Ba8Sr23CdO32 (P4/mmm, #123), spin-paired calculation | PBE0 | calculated bandgap energy: 4.44 eV
PtGaSn (F-43m, #216) | DFT-r2SCAN | net magnetic moment μ: 0.00 μB per atom